DFT results

scalar-relativistic r2SCAN run on free pair of neutral cobalt and molybdenum atoms, lowest electronic state found, relative to the separate atoms (remark: not checked against measurements; r2SCAN's free Co atom has a configuration that isn't the lowest in CCSD(T)) finished: interaction energy ΔE_int at 0.9 Å = 171.1 eV, interaction energy ΔE_int at 1 Å = 100.8 eV, interaction energy ΔE_int at 1.1 Å = 59.34 eV, interaction energy ΔE_int at 1.2 Å = 34.35 eV, interaction energy ΔE_int at 1.3 Å = 19.25 eV, interaction energy ΔE_int at 1.4 Å = 10.34 eV
scalar-relativistic r2SCAN run on free pair of neutral helium and antimony atoms, lowest electronic state found, relative to the separate atoms (remark: not checked against measurements) finished: interaction energy ΔE_int at 0.8 Å = 58.24 eV, interaction energy ΔE_int at 0.9 Å = 37.10 eV, interaction energy ΔE_int at 1 Å = 23.85 eV, interaction energy ΔE_int at 1.1 Å = 15.57 eV, interaction energy ΔE_int at 1.2 Å = 10.40 eV, interaction energy ΔE_int at 1.3 Å = 7.172 eV
scalar-relativistic MP2 run on an isolated pair of neutral Mg and Cd atoms, lowest electronic state found, relative to the separate atoms (remark: not checked against measurements) finished: interaction energy ΔE_int at 1.1 Å = 66.46 eV, interaction energy ΔE_int at 1.2 Å = 43.58 eV, interaction energy ΔE_int at 1.3 Å = 29.38 eV, interaction energy ΔE_int at 1.4 Å = 20.37 eV, interaction energy ΔE_int at 1.5 Å = 14.50 eV, interaction energy ΔE_int at 1.6 Å = 10.44 eV
scalar-relativistic MP2 run on free pair of neutral aluminum and osmium atoms, lowest electronic state found, relative to the separate atoms (remark: not checked against measurements; lacks spin-orbit coupling, which matters here) finished: interaction energy ΔE_int at 1.5 Å = 11.17 eV, interaction energy ΔE_int at 1.6 Å = 6.133 eV, interaction energy ΔE_int at 1.8 Å = 0.532 eV, interaction energy ΔE_int at 2 Å = -1.858 eV, interaction energy ΔE_int at 2.2 Å = -2.148 eV
scalar-relativistic LDA run on free pair of neutral phosphorus and niobium atoms, lowest electronic state found, relative to the separate atoms (remark: not checked against measurements) finished: interaction energy ΔE_int at 1.8 Å = -3.248 eV, interaction energy ΔE_int at 2 Å = -5.113 eV
scalar-relativistic PBE0 run on free pair of neutral sodium and manganese atoms, lowest electronic state found, relative to the separate atoms (remark: not checked against measurements) finished: interaction energy ΔE_int at 1 Å = 55.51 eV, interaction energy ΔE_int at 1.1 Å = 36.45 eV, interaction energy ΔE_int at 1.2 Å = 24.17 eV, interaction energy ΔE_int at 1.3 Å = 16.34 eV, interaction energy ΔE_int at 1.4 Å = 11.23 eV, interaction energy ΔE_int at 1.5 Å = 7.913 eV
scalar-relativistic MP2 run on an isolated pair of neutral V atoms, lowest electronic state found, relative to the separate atoms (remark: not checked against measurements) finished: interaction energy ΔE_int at 0.25 Å = 6186.0 eV, interaction energy ΔE_int at 0.3 Å = 3980.1 eV, interaction energy ΔE_int at 0.35 Å = 2659.5 eV, interaction energy ΔE_int at 0.4 Å = 1852.3 eV, interaction energy ΔE_int at 0.45 Å = 1341.7 eV, interaction energy ΔE_int at 0.5 Å = 999.7 eV
scalar-relativistic MP2 run on free pair of neutral titanium and niobium atoms, lowest electronic state found, relative to the separate atoms (remark: not checked against measurements) finished: interaction energy ΔE_int at 0.35 Å = 4237.0 eV, interaction energy ΔE_int at 0.4 Å = 2925.3 eV, interaction energy ΔE_int at 0.45 Å = 2095.4 eV, interaction energy ΔE_int at 0.5 Å = 1541.0 eV, interaction energy ΔE_int at 0.6 Å = 878.4 eV, interaction energy ΔE_int at 0.7 Å = 519.5 eV
scalar-relativistic PBE0 run on free pair of neutral cobalt and arsenic atoms, lowest electronic state found, relative to the separate atoms (remark: not checked against measurements) finished: interaction energy ΔE_int at 0.6 Å = 780.1 eV, interaction energy ΔE_int at 0.7 Å = 458.9 eV, interaction energy ΔE_int at 0.8 Å = 273.5 eV, interaction energy ΔE_int at 0.9 Å = 164.6 eV, interaction energy ΔE_int at 1 Å = 98.25 eV, interaction energy ΔE_int at 1.1 Å = 59.59 eV
scalar-relativistic MP2 run on an isolated pair of neutral Kr and Cs atoms, lowest electronic state found, relative to the separate atoms (remark: not checked against measurements) finished: interaction energy ΔE_int at 2.6 Å = 1.842 eV, interaction energy ΔE_int at 2.8 Å = 0.964 eV, interaction energy ΔE_int at 3 Å = 0.500 eV, interaction energy ΔE_int at 3.25 Å = 0.222 eV, interaction energy ΔE_int at 3.5 Å = 0.103 eV, interaction energy ΔE_int at 3.75 Å = 0.053 eV
scalar-relativistic CCSD(T) run on free pair of neutral zinc and iodine atoms, lowest electronic state found, relative to the separate atoms (remark: not checked against measurements) finished: interaction energy ΔE_int at 2.2 Å = -0.787 eV, interaction energy ΔE_int at 2.4 Å = -1.207 eV
scalar-relativistic r2SCAN run on free pair of neutral osmium and platinum atoms, lowest electronic state found, relative to the separate atoms (remark: not checked against measurements) finished: interaction energy ΔE_int at 0.45 Å = 7775.2 eV, interaction energy ΔE_int at 0.5 Å = 5431.6 eV, interaction energy ΔE_int at 0.6 Å = 2768.3 eV, interaction energy ΔE_int at 0.7 Å = 1524.6 eV, interaction energy ΔE_int at 0.8 Å = 874.9 eV, interaction energy ΔE_int at 0.9 Å = 515.7 eV
scalar-relativistic Hartree-Fock run on free pair of neutral gallium and platinum atoms, lowest electronic state found, relative to the separate atoms (remark: not checked against measurements) finished: interaction energy ΔE_int at 0.35 Å = 8368.6 eV, interaction energy ΔE_int at 0.4 Å = 5709.3 eV, interaction energy ΔE_int at 0.45 Å = 4027.1 eV, interaction energy ΔE_int at 0.5 Å = 2893.8 eV, interaction energy ΔE_int at 0.6 Å = 1514.5 eV, interaction energy ΔE_int at 0.7 Å = 834.5 eV
scalar-relativistic Hartree-Fock run on an isolated pair of neutral Al and Sc atoms, lowest electronic state found, relative to the separate atoms (remark: not checked against measurements) finished: interaction energy ΔE_int at 1 Å = 78.23 eV, interaction energy ΔE_int at 1.1 Å = 52.30 eV, interaction energy ΔE_int at 1.2 Å = 35.19 eV, interaction energy ΔE_int at 1.3 Å = 24.10 eV, interaction energy ΔE_int at 1.4 Å = 17.00 eV, interaction energy ΔE_int at 1.5 Å = 12.40 eV
scalar-relativistic PBE0 run on an isolated pair of neutral Sr and Cd atoms, lowest electronic state found, relative to the separate atoms (remark: not checked against measurements) finished: interaction energy ΔE_int at 2.2 Å = 4.003 eV, interaction energy ΔE_int at 2.4 Å = 2.448 eV, interaction energy ΔE_int at 2.6 Å = 1.469 eV, interaction energy ΔE_int at 2.8 Å = 0.785 eV, interaction energy ΔE_int at 3 Å = 0.373 eV, interaction energy ΔE_int at 3.25 Å = 0.090 eV
scalar-relativistic LDA run on free pair of neutral scandium and mercury atoms, lowest electronic state found, relative to the separate atoms (remark: not checked against measurements) finished: interaction energy ΔE_int at 0.7 Å = 723.6 eV, interaction energy ΔE_int at 0.8 Å = 428.6 eV, interaction energy ΔE_int at 0.9 Å = 263.9 eV, interaction energy ΔE_int at 1 Å = 167.6 eV, interaction energy ΔE_int at 1.1 Å = 108.8 eV, interaction energy ΔE_int at 1.2 Å = 71.63 eV
scalar-relativistic LDA run on free pair of neutral cobalt and gold atoms, lowest electronic state found, relative to the separate atoms (remark: not checked against measurements) finished: interaction energy ΔE_int at 0.8 Å = 431.1 eV, interaction energy ΔE_int at 0.9 Å = 256.3 eV, interaction energy ΔE_int at 1 Å = 156.8 eV, interaction energy ΔE_int at 1.1 Å = 97.52 eV, interaction energy ΔE_int at 1.2 Å = 60.90 eV, interaction energy ΔE_int at 1.3 Å = 37.54 eV
scalar-relativistic ωB97M-V run on an isolated pair of neutral He and Si atoms, lowest electronic state found, relative to the separate atoms (remark: not checked against measurements) finished: interaction energy ΔE_int at 0.25 Å = 466.0 eV, interaction energy ΔE_int at 0.3 Å = 331.1 eV, interaction energy ΔE_int at 0.35 Å = 247.4 eV, interaction energy ΔE_int at 0.4 Å = 189.4 eV, interaction energy ΔE_int at 0.45 Å = 145.9 eV, interaction energy ΔE_int at 0.5 Å = 112.4 eV
scalar-relativistic PBE0 run on free pair of neutral magnesium and barium atoms, lowest electronic state found, relative to the separate atoms (remark: not checked against measurements) finished: interaction energy ΔE_int at 3 Å = 0.495 eV, interaction energy ΔE_int at 3.25 Å = 0.293 eV, interaction energy ΔE_int at 3.5 Å = 0.040 eV
scalar-relativistic CCSD(T) run on free pair of neutral beryllium and tantalum atoms, lowest electronic state found, relative to the separate atoms (remark: not checked against measurements) finished: interaction energy ΔE_int at 0.15 Å = 8659.9 eV, interaction energy ΔE_int at 0.2 Å = 4772.3 eV, interaction energy ΔE_int at 0.25 Å = 2890.0 eV, interaction energy ΔE_int at 0.3 Å = 1882.3 eV, interaction energy ΔE_int at 0.35 Å = 1282.5 eV, interaction energy ΔE_int at 0.4 Å = 896.9 eV
scalar-relativistic MP2 run on free pair of neutral niobium and barium atoms, lowest electronic state found, relative to the separate atoms (remark: not checked against measurements) finished: interaction energy ΔE_int at 0.35 Å = 8664.6 eV, interaction energy ΔE_int at 0.4 Å = 5965.0 eV, interaction energy ΔE_int at 0.45 Å = 4296.9 eV, interaction energy ΔE_int at 0.5 Å = 3192.2 eV, interaction energy ΔE_int at 0.6 Å = 1828.7 eV, interaction energy ΔE_int at 0.7 Å = 1061.4 eV
scalar-relativistic Hartree-Fock run on an isolated pair of neutral B and La atoms, lowest electronic state found, relative to the separate atoms (remark: not checked against measurements) finished: interaction energy ΔE_int at 0.45 Å = 816.1 eV, interaction energy ΔE_int at 0.5 Å = 610.9 eV, interaction energy ΔE_int at 0.6 Å = 354.3 eV, interaction energy ΔE_int at 0.7 Å = 218.1 eV, interaction energy ΔE_int at 0.8 Å = 140.7 eV, interaction energy ΔE_int at 0.9 Å = 92.66 eV
scalar-relativistic Hartree-Fock run on free pair of neutral zinc and palladium atoms, lowest electronic state found, relative to the separate atoms (remark: not checked against measurements) finished: interaction energy ΔE_int at 0.3 Å = 8669.1 eV, interaction energy ΔE_int at 0.35 Å = 5814.3 eV, interaction energy ΔE_int at 0.4 Å = 4036.0 eV, interaction energy ΔE_int at 0.45 Å = 2911.0 eV, interaction energy ΔE_int at 0.5 Å = 2106.5 eV, interaction energy ΔE_int at 0.6 Å = 1097.6 eV
scalar-relativistic MP2 run on free pair of neutral aluminum and silver atoms, lowest electronic state found, relative to the separate atoms (remark: not checked against measurements) finished: interaction energy ΔE_int at 1.1 Å = 62.68 eV, interaction energy ΔE_int at 1.2 Å = 39.25 eV, interaction energy ΔE_int at 1.3 Å = 24.64 eV, interaction energy ΔE_int at 1.4 Å = 15.27 eV, interaction energy ΔE_int at 1.5 Å = 9.187 eV, interaction energy ΔE_int at 1.6 Å = 5.162 eV
scalar-relativistic LDA run on free pair of neutral bromine and silver atoms, lowest electronic state found, relative to the separate atoms (remark: not checked against measurements) finished: interaction energy ΔE_int at 0.7 Å = 792.6 eV, interaction energy ΔE_int at 0.8 Å = 486.4 eV, interaction energy ΔE_int at 0.9 Å = 296.2 eV, interaction energy ΔE_int at 1 Å = 179.9 eV, interaction energy ΔE_int at 1.1 Å = 110.5 eV, interaction energy ΔE_int at 1.2 Å = 68.50 eV
scalar-relativistic PBE0 run on an isolated pair of neutral Ni and Ru atoms, lowest electronic state found, relative to the separate atoms (remark: not checked against measurements) finished: interaction energy ΔE_int at 0.3 Å = 7881.4 eV, interaction energy ΔE_int at 0.35 Å = 5294.6 eV, interaction energy ΔE_int at 0.4 Å = 3667.9 eV, interaction energy ΔE_int at 0.45 Å = 2616.5 eV, interaction energy ΔE_int at 0.5 Å = 1920.9 eV, interaction energy ΔE_int at 0.6 Å = 1020.8 eV
scalar-relativistic ωB97M-V run on free pair of neutral magnesium and chlorine atoms, lowest electronic state found, relative to the separate atoms (remark: not checked against measurements) finished: interaction energy ΔE_int at 0.9 Å = 81.47 eV, interaction energy ΔE_int at 1 Å = 56.63 eV, interaction energy ΔE_int at 1.1 Å = 39.62 eV, interaction energy ΔE_int at 1.2 Å = 26.99 eV, interaction energy ΔE_int at 1.3 Å = 17.45 eV, interaction energy ΔE_int at 1.4 Å = 10.48 eV
scalar-relativistic r2SCAN run on an isolated pair of neutral Ti atoms, lowest electronic state found, relative to the separate atoms (remark: not checked against measurements; r2SCAN's free Ti atom has a configuration that isn't the lowest in CCSD(T)) finished: interaction energy ΔE_int at 0.8 Å = 167.6 eV, interaction energy ΔE_int at 0.9 Å = 104.6 eV, interaction energy ΔE_int at 1 Å = 63.79 eV, interaction energy ΔE_int at 1.1 Å = 38.44 eV, interaction energy ΔE_int at 1.2 Å = 22.39 eV, interaction energy ΔE_int at 1.3 Å = 12.17 eV
scalar-relativistic r2SCAN run on an isolated pair of neutral B and W atoms, lowest electronic state found, relative to the separate atoms (remark: not checked against measurements; lacks spin-orbit coupling, which matters here) finished: interaction energy ΔE_int at 1.3 Å = 6.714 eV, interaction energy ΔE_int at 1.4 Å = 2.569 eV, interaction energy ΔE_int at 1.5 Å = -0.001 eV, interaction energy ΔE_int at 1.6 Å = -1.546 eV, interaction energy ΔE_int at 1.8 Å = -2.775 eV
scalar-relativistic Hartree-Fock run on free pair of neutral aluminum and tungsten atoms, lowest electronic state found, relative to the separate atoms (remark: not checked against measurements) finished: interaction energy ΔE_int at 0.6 Å = 759.0 eV, interaction energy ΔE_int at 0.7 Å = 447.3 eV, interaction energy ΔE_int at 0.8 Å = 281.9 eV
scalar-relativistic Hartree-Fock run on free pair of neutral helium and scandium atoms, lowest electronic state found, relative to the separate atoms (remark: not checked against measurements) finished: interaction energy ΔE_int at 0.25 Å = 703.2 eV, interaction energy ΔE_int at 0.3 Å = 482.3 eV, interaction energy ΔE_int at 0.35 Å = 338.3 eV, interaction energy ΔE_int at 0.4 Å = 242.5 eV, interaction energy ΔE_int at 0.45 Å = 177.8 eV, interaction energy ΔE_int at 0.5 Å = 133.5 eV
scalar-relativistic CCSD(T) run on free pair of neutral germanium and osmium atoms, lowest electronic state found, relative to the separate atoms (remark: not checked against measurements; lacks spin-orbit coupling, which matters here) finished: interaction energy ΔE_int at 1 Å = 181.0 eV, interaction energy ΔE_int at 1.1 Å = 113.3 eV, interaction energy ΔE_int at 1.2 Å = 71.25 eV, interaction energy ΔE_int at 1.4 Å = 27.25 eV, interaction energy ΔE_int at 1.5 Å = 15.64 eV, interaction energy ΔE_int at 1.6 Å = 8.125 eV